First-principles data

Task: estimate the WC result for Bi2RuTiO6 in R-3 (remark: doubtful: the gap is so narrow that the bands may be inverted).
Answer: mean electron mass 0.26 m_e